Computed values

Within LAK on r2SCAN geometries, an O atom (bonded to 1 In, 1 Ga and 1 Zn; 2.85 Å from the defect) at an O vacancy (charge +2; the missing O was bonded to 1 In, 1 Ga and 2 Zn; nearest metals Ga at 1.9 Å, In at 2.1 Å, Zn at 2.5 Å, Zn at 2.5 Å and In at 3.7 Å) in amorphous phase of InGaZnO₄ (3 K/ps quench) (remark: such values missed their lab check; a learned potential made the glass) is found to have an oxygen-17 quadrupolar coupling C_Q of 4.56 MHz.
An O atom (bonded to 4 In; 2.79 Å from the defect) at an O vacancy holding two H (charge 0; as two H on metals; the missing O was bonded to 4 In; nearest metals In at 2.1 Å, In at 2.4 Å, In at 2.7 Å, In at 2.8 Å and In at 3.5 Å) in amorphous In2O3 was studied in DFT (r2SCAN) (remark: such values missed their lab check; a learned potential made the glass; includes a lasting rearrangement of the glass; the sign means little, as η is near 1), where its oxygen-17 quadrupolar coupling C_Q equals 2.70 MHz and its asymmetry η_Q of the quadrupole coupling tensor equals 0.94.
An O atom (bonded to 2 In and 2 Zn at 2.04 to 2.15 Å) in amorphous In-Ga-Zn oxide (In:Ga:Zn = 2:1:1) (defect-free, quenched sample 4) was studied in HSE06 on r2SCAN geometries (remark: such values missed their lab check; a learned potential made the glass; the sign means little, as η is near 1), where its oxygen-17 quadrupolar coupling C_Q equals -3.87 MHz.
Within DFT (r2SCAN), an O atom (bonded to 3 In and 1 Ga; to 2 In and 2 Ga without the defect; 2.51 Å from the defect) at interstitial H (charge -1; as H on metal; nearest metals Ga at 1.7 Å, Ga at 2.2 Å, In at 2.3 Å, In at 2.9 Å and Ga at 3.1 Å) in amorphous In-Ga oxide (In:Ga = 1:1) (remark: such values missed their lab check; a learned potential made the glass; usually not the lowest form at this charge; includes a lasting rearrangement of the glass) is found to have an oxygen-17 quadrupolar coupling C_Q of 2.48 MHz and an asymmetry η_Q of the quadrupole coupling tensor of 0.34.
An O atom (bonded to 4 Zn; 2.66 Å from the defect) at an O vacancy holding one H (charge -1; as H on metal; the missing O was bonded to 4 Zn; nearest metals Zn at 1.9 Å, Zn at 2.1 Å, Zn at 2.1 Å, Zn at 2.8 Å and Zn at 3.0 Å) in amorphous InGaZnO_x (In/Ga/Zn molar ratio 1/1/4) was studied in HSE06 on r2SCAN geometries (remark: such values missed their lab check; a learned potential made the glass; it may ionize in a larger cell; metals trap two of the electrons, and in HSE06 such forms are almost never as stable as charge +1), where its oxygen-17 quadrupolar coupling C_Q equals -3.69 MHz.
Within DFT (r2SCAN), an O atom (bonded to 1 In and 2 Ga; 3.88 Å from the defect) at an O vacancy (charge 0; the missing O was bonded to 3 Ga; nearest metals Ga at 1.4 Å, Ga at 1.7 Å, Ga at 2.1 Å, Ga at 3.5 Å and Ga at 3.5 Å) in amorphous In-Ga-Zn oxide (In:Ga:Zn = 1:3:2) (remark: such values missed their lab check; a learned potential made the glass) is found to have an oxygen-17 quadrupolar coupling C_Q of 3.25 MHz and an asymmetry η_Q of the quadrupole coupling tensor of 0.36.
Within HSE06 on r2SCAN geometries, an O atom (bonded to 1 In, 1 Ga and 1 Zn; 3.00 Å from the defect) at interstitial H (charge -1; as a hydroxyl; nearest metals Ga at 2.4 Å, Zn at 2.6 Å, In at 2.7 Å, In at 2.7 Å and Zn at 3.0 Å) in amorphous In-Ga-Zn oxide (In:Ga:Zn = 1:3:6) (remark: such values missed their lab check; a learned potential made the glass; metals trap two of the electrons, and in HSE06 such forms are almost never as stable as charge +1) is found to have an oxygen-17 quadrupolar coupling C_Q of 2.56 MHz.
An O atom (bonded to 2 In and 1 Zn; 3.11 Å from the defect) at an O vacancy (charge +2; the missing O was bonded to 4 In; nearest metals In at 1.7 Å, In at 2.1 Å, In at 2.3 Å, In at 2.5 Å and Zn at 3.2 Å) in amorphous InGaZnO_x (In/Ga/Zn molar ratio 5/1/6) was studied in LAK on r2SCAN geometries (remark: such values missed their lab check; a learned potential made the glass; includes a lasting rearrangement of the glass), where its oxygen-17 quadrupolar coupling C_Q equals 2.69 MHz.
An O atom (bonded to 3 Ga; 3.05 Å from the defect) at interstitial H (charge -1; as H on metal; nearest metals Ga at 1.5 Å, Ga at 2.9 Å, Ga at 2.9 Å, Ga at 3.0 Å and Ga at 3.3 Å) in amorphous Ga2O3 was studied in LAK on r2SCAN geometries (remark: such values missed their lab check; a learned potential made the glass; usually not the lowest form at this charge), where its oxygen-17 quadrupolar coupling C_Q equals 5.60 MHz.
An O atom (bonded to 3 In and 1 Zn; 3.02 Å from the defect) at an O vacancy holding two H (charge 0; as two H on metals; the missing O was bonded to 2 In and 1 Ga; nearest metals In at 1.8 Å, Ga at 2.1 Å, In at 2.4 Å, Ga at 3.1 Å and Zn at 3.4 Å) in amorphous InGaZnO_x (In/Ga/Zn molar ratio 3/1/2) was studied in DFT (r2SCAN) (remark: such values missed their lab check; a learned potential made the glass; includes a lasting rearrangement of the glass), where its oxygen-17 quadrupolar coupling C_Q equals -2.56 MHz and its asymmetry η_Q of the quadrupole coupling tensor equals 0.34.
An O atom (bonded to 4 In at 2.11 to 2.28 Å) in amorphous InGaZnO_x (In/Ga/Zn molar ratio 2/2/1) (melt-quench model no. 7, without defects) was studied in HSE06 on r2SCAN geometries (remark: such values missed their lab check; a learned potential made the glass; the sign means little, as η is near 1), where its oxygen-17 quadrupolar coupling C_Q equals 2.06 MHz.
Within DFT (r2SCAN), an O atom (bonded to 1 In and 2 Ga; 3.49 Å from the defect) at an O vacancy holding two H (charge +2; as one H on metal and a hydroxyl; the missing O was bonded to 2 In and 2 Ga; nearest metals Ga at 1.8 Å, Ga at 2.2 Å, In at 2.4 Å, In at 2.5 Å and Zn at 3.5 Å) in amorphous InGaZnO_x (In/Ga/Zn molar ratio 4/2/3) (remark: such values missed their lab check; a learned potential made the glass) is found to have an oxygen-17 quadrupolar coupling C_Q of 5.67 MHz and an asymmetry η_Q of the quadrupole coupling tensor of 0.27.